First-principles data

The reaction Zr* + F* + SiI4(g) → ZrI* + SiFI3(g) at a top Zr atom (originally bonded to 6 F) on β-ZrF₄ (100) facet (1.54 nm² cell) was studied in ωB97M-V//r²SCAN+rVV10 (remark: not checked against measurements), where its ΔE of ligand uptake equals -0.15 eV.